{"formula": "Si(001)-2x1:H", "case": "reaction AsH3(g) + H* → AsH2* + H2(g) (exchange with a surface group; the two bonds swap partners) at a surface Si atom, 2.36 nm² cell", "xc": "r2SCAN+rVV10", "remark": "not checked against measurements", "energy of adsorption before reaction, with negative values for bound states [eV]": -0.20, "energy change on going from the separated reactants to the separated products [eV]": -0.41, "pre-desorption reaction energy, from separated reactants to adsorbed products [eV]": -0.42, "energy needed to release the adsorbed product into the gas phase [eV]": 0.01}
{"formula": "clean (001) face of TiSi2 in the C54 structure", "case": "O atom (bonded to 2 Si and Ti of the surface) of reacted NO (split into N (on Si and Ti) and O (on Si and Ti)), coverage 0.64 per nm²", "xc": "r2SCAN ΔSCF on r2SCAN+rVV10 geometries", "remark": "not checked against measurements; the thin slab distorts; the surface is metastable, as it has a lower form; other products may be lower", "ΔEB(O 1s) relative to O bound to 2 H in H2O(g), with the adsorbate-free work function φ added to the Fermi-referenced EB [eV]": -4.63, "initial-state O 1s CLS vs O bonded to 2 H in H2O(g), after adding Φ of the adsorbate-free surface [eV]": 0.63, "screening contribution ΔE_scr to the O 1s XPS shift from O with 2 H nearest neighbours in H2O vapour, after adding the surface's pre-adsorption work function [eV]": -5.26}
{"formula": "individual Ru atom on a free-standing 1H-WSe2 membrane with a defect cut from its upper face by removing one W and three Se atoms bonded to it", "xc": "RPBE on r2SCAN+rVV10 geometries", "remark": "not checked against measurements; assumes that the spin changes freely; leaving the opening costs more", "activation energy for passing through the sheet from above, starting from the landing site [eV]": 1.34, "Eb(bottom→top) through the sheet, referenced to the landing site [eV]": 1.33}
{"formula": "an isolated pair of neutral P and Tc atoms", "case": "lowest electronic state found, head-on collision, by centre-of-mass energy", "xc": "scalar-relativistic Hartree-Fock", "remark": "not checked against measurements", "internuclear separation at closest approach for E = 1000 eV [Å]": 0.533, "internuclear separation at closest approach for E = 3000 eV [Å]": 0.3617}
{"formula": "a single Ru adatom on Cu(100) with Pd in a quarter of its top layer", "xc": "PBEsol", "remark": "not checked against measurements; the added element's arrangement is assumed", "minimum activation energy for surface diffusion by hopping [eV]": 0.984, "Ea (exchange mechanism, adatom with surface atom) [eV]": 0.636}
{"formula": "a free-standing (112) film of 8 cation layers cut from tetragonal (P42/nmc) ZrO2", "case": "indexed on a 3.6 × 3.6 × 5.2 Å cell, with 1 HF taken up on each face per 37 Å² cell", "xc": "r2SCAN+rVV10", "remark": "not checked against measurements; it may have no barrier to the lower form; only metastable", "magnitude of the cation off-centring relative to the anions, parallel to the surface, at the centre of the film [Å]": 0.028, "size of the out-of-plane polar shift between the cation and anion sublattices in the middle of the film [Å]": 0.000}
{"formula": "clean W(110)", "case": "reaction Hf(NEtMe)4 → Hf(NEtMe)3* + NEtMe* (Hf(NEtMe)4 = tetrakis(ethylmethylamido)hafnium) at a full inhibitor layer of acetylacetone (enol) (bound by Hacac → C5H7O2* + ½ H2; 2.7 per nm²), 1.48 nm² cell, gas at 10 Pa", "xc": "transition-state theory on optB88-vdW//r2SCAN+rVV10", "remark": "not checked against measurements; from a constrained structure, not a true saddle; with estimated vibrations", "log10 of the forward rate constant from the adsorbed state (s⁻¹) at 250 °C": -50.9}
{"formula": "amorphous In-Ga-Zn-O (In:Ga:Zn = 2:1:2)", "case": "Zn atom (bonded to 4 O; 3.85 Å from the defect) at an O vacancy (charge +2; the missing O was bonded to 3 In and 1 Zn; nearest metals In at 2.1 Å, Zn at 2.1 Å, In at 2.3 Å, In at 2.7 Å and In at 3.3 Å)", "xc": "r²SCAN", "remark": "such values missed their lab check; a learned potential made the glass", "nuclear quadrupole coupling constant C_Q of ⁶⁷Zn [MHz]": 18.3, "quadrupole asymmetry parameter η": 0.34}
{"formula": "baddeleyite-type hafnium oxide", "case": "Ni dopant on a Hf site, charge -2, spin 1, about C1 symmetry, nucleus: O with 1 Ni at 1.97 Å and 2 Hf at 1.97 to 2.06 Å, 1.97 Å from the atom with the most spin", "xc": "DD-PBE0 on HSE06 geometries", "isotropic ¹⁷O hyperfine constant A_iso [MHz]": -24.5, "A_dip(¹⁷O) (A∥ = A_iso + 2A_dip) [MHz]": -5.16, "¹⁷O NQCC [MHz]": -1.11, "N↑ − N↓ in the atom's Voronoi cell [electrons]": 0.050}
{"formula": "amorphous AlN network", "case": "one H2O molecule, at one cell's lowest site, centred 2.48 Å from the nearest atom of the undisturbed glass, closest contact H to N 1.62 Å", "xc": "r2SCAN+rVV10", "remark": "not checked against measurements; a learned potential made the glass; bonds of the glass change; for the intact gas, which may also react with the glass", "E(host + dissolved gas) − E(host) − E(free gas) [eV]": -0.31, "zero-point energy (ZPE) contribution to the energy of solution [eV]": 0.09}
{"formula": "lone Se adatom on free-standing Cairo-pentagonal monolayer PdSe2", "xc": "rev-vdW-DF2", "remark": "such values missed their lab check", "charge-state transition level (1+/0) referenced to the VBM [eV]": -0.72, "donor ionization energy (1+/0) [eV]": 2.11, "absolute (+1/0) transition level (vacuum level = 0) [eV]": -6.32, "acceptor ionization energy (0/1-) [eV]": 1.67, "charge-state transition level (0/1-) under the CBM [eV]": -0.28, "absolute (0/-1) transition level (vacuum level = 0) [eV]": -3.93}
{"formula": "amorphous Ga-Zn oxide (Ga:Zn = 2:1)", "case": "O atom (neighbours Ga at 1.84 Å (which has 3 O), Ga at 1.86 Å (4 O), Zn at 1.97 Å (4 O); 2.79 Å from the defect) at an O vacancy (charge +1; the missing O was bonded to 2 Ga and 1 Zn; nearest metals Ga at 1.6 Å, Zn at 2.0 Å, Ga at 2.5 Å, Zn at 2.9 Å and Ga at 3.1 Å)", "xc": "LAK on r2SCAN geometries", "remark": "a learned potential made the glass; this form is never the stable one in HSE06", "s contribution to the local spin moment in the PAW sphere [electrons]": 0.007, "spin-up minus spin-down p occupancy of the atom's PAW sphere [electrons]": 0.045}
{"formula": "gas-phase reaction HfCl4 + Si(NH2)4 → Hf(NHSi(NH2)3)Cl3 + HCl", "case": "second reactant: a molecular model of an amino group; surface modeled: silicon nitride", "xc": "transition-state theory with Eckart tunneling on PBE0-D3(BJ)//ωB97X-D3(BJ)", "remark": "not checked against measurements; the pair has a much lower bound form, so the molecule may stay on the site instead; another of the model's groups binds in the highest saddle, which may lie too low; overstated, as the saddle lies below the reactants; the pair may be trapped as a complex", "log₁₀[k∞(100 °C)/(cm³ molec⁻¹ s⁻¹)]": -12.4, "log₁₀[k∞(200 °C)/(cm³ molec⁻¹ s⁻¹)]": -13.0, "log₁₀[k∞(300 °C)/(cm³ molec⁻¹ s⁻¹)]": -13.4, "log₁₀[k∞(400 °C)/(cm³ molec⁻¹ s⁻¹)]": -13.6}
{"formula": "niobium nitride", "sg": "P-6m2", "case": "vacancy-mediated Al diffusion, on N's site, paired with a vacancy of N", "xc": "optB86b-vdW on r2SCAN geometries", "remark": "not checked against measurements", "impurity–vacancy binding energy (positive if attractive) [eV]": 0.49}
{"formula": "amorphous In-Ga-Zn-O (In:Ga:Zn = 4:1:1)", "case": "In atom (with a share of the trapped electrons; neighbours O at 2.08, 2.10 and 2.15 Å; nearest metal In at 2.86 Å; 1.48 Å from the defect) at an O vacancy (charge 0; the missing O was bonded to 3 In; nearest metals In at 1.5 Å, In at 1.9 Å, In at 2.9 Å, In at 3.5 Å and In at 3.7 Å)", "xc": "r²SCAN", "remark": "a learned potential made the glass; the structure isn't a minimum in HSE06", "defect-induced increase in the s-electron population of the atom's sphere": 0.12}
{"formula": "gaseous Fe(CO)3(NMe3)", "case": "name: tricarbonyl(trimethylamine)iron", "xc": "PBE0-D3(BJ)//ωB97X-D3(BJ)", "remark": "not checked against measurements", "vertical ionization potential [eV]": 6.84, "vertical electron affinity [eV]": 0.20, "EA_ad [eV]": 0.71, "anion vertical electron detachment energy (VEDE) [eV]": 1.21}
{"formula": "interstitial H2O (molecular or as 2 OH) in amorphous InGaZnO4 quenched at 3 K/ps", "xc": "DD-PBE0", "remark": "a learned potential made the glass; not checked against measurements, and a related check on crystals missed", "standard deviation over sites beside voids of the energy as two hydroxyls less that as the whole molecule [eV]": 0.45}
{"formula": "Si–Si bond breaking by NH3 attack on Si(SiH3)F2-SiH3 in water (cluster model for Si)", "case": "3 further explicit waters, etchant at 1 mol/L, associative path", "xc": "LC-ωPBE-D3(BJ)/SMD//B3LYP-D4", "remark": "this method missed its lab check", "Gibbs free energy of association of the separated reactants into the reactant complex at 25 °C [kJ/mol]": 26.7, "Gibbs energy of the first transition state relative to the separated reactants (Si-N forms and Si-O forms, 25 °C) [kJ/mol]": 67.2, "G(first intermediate, adduct) − G(separated reactants) at 25 °C [kJ/mol]": 37.1, "Gibbs free energy ΔG at 25 °C of the second transition state, in which the Si–Si bond breaks, referenced to infinitely separated reactants [kJ/mol]": 103.3, "ΔG(IM2) relative to isolated reactants (bond cleaved, new group on central atom, T = 25 °C) [kJ/mol]": 96.4, "relative free energy of the product complex (PC) at 25 °C, with the sum of the isolated reactants set to zero [kJ/mol]": -97.4}
{"formula": "molybdenum film growth reaction MoBr4(g) + 2 CH3OH(g) → Mo(s) + 2 HCHO(g) + 4 HBr(g)", "xc": "ωB97M(2) with measured sublimation enthalpies", "remark": "the same calculation in ωB97M-V missed its lab check", "change in enthalpy on reaction, ΔH, at 298 K [eV]": 2.11}
{"formula": "In-Zn-O in the amorphous phase (In:Zn at. ratio 2:1)", "case": "In atom (bonded to 6 O; 3.19 Å from the defect) at interstitial H (charge +1; as a hydroxyl; nearest metals Zn at 2.7 Å, In at 2.7 Å, In at 2.9 Å, Zn at 3.0 Å and In at 3.2 Å)", "xc": "r²SCAN", "remark": "not checked against measurements; a learned potential made the glass; without the cell's charged background, about 0.2 eV higher per unit of positive charge; with the core hole its sign may differ", "initial-state In 1s core-level binding energy shift relative to the In average in the defect-free film [eV]": -0.01, "initial-state ΔBE(In 1s) vs. the same atom without the defect [eV]": -0.12}
{"formula": "H interstitial in 1:1:4 (In:Ga:Zn) amorphous In-Ga-Zn oxide", "case": "156-atom sample no. 5, Fermi level at the conduction band minimum, against ½H2", "xc": "r²SCAN", "remark": "a learned potential made the glass; not checked against measurements; includes a lasting rearrangement of the glass", "formation energy E_f at the most favorable site for OH with two neighboring trapped electrons at charge -1 [eV]": 0.40}
{"formula": "alpha-quartz SiO2", "sg": "P3221", "case": "Mg on Si's site next to N on O's site, charge 0, spin 1/2, about C1 symmetry, nucleus: Si with 4 O at 1.60 to 1.71 Å, 2.87 Å from the atom with the most spin", "xc": "DD-PBE0 on HSE06 geometries", "remark": "the isotropic part lacks core polarization", "isotropic HFCC of ²⁹Si [MHz]": -3.00, "²⁹Si anisotropic hyperfine parameter b (with A∥ = a + 2b) [MHz]": -1.97}
{"formula": "amorphous In-Ga oxide (In:Ga = 1:2)", "case": "O atom (bonded to 2 In and 2 Ga; 2.71 Å from the defect) at an O vacancy holding one H (charge +1; as H on metal; the missing O was bonded to 1 In and 3 Ga; nearest metals Ga at 2.1 Å, Ga at 2.1 Å, In at 2.2 Å, Ga at 2.4 Å and Ga at 3.2 Å)", "xc": "r²SCAN", "remark": "such values missed their lab check; a learned potential made the glass", "¹⁷O quadrupolar coupling constant C_Q [MHz]": 1.66, "quadrupole asymmetry parameter η": 0.15}
{"formula": "gas-phase reaction ZnHPh → Zn + C6H6", "xc": "ωB97M-V//PBE0-D3(BJ)", "remark": "not checked against measurements", "ΔH(298 K) of reaction [kJ/mol]": -35.1, "reaction Gibbs energy, ΔrG, at T = 298 K and p = 1 bar [kJ/mol]": -63, "reaction Gibbs energy, ΔrG, at T = 500 K and p = 1 bar [kJ/mol]": -81, "reaction Gibbs energy, ΔrG, at T = 700 K and p = 1 bar [kJ/mol]": -99}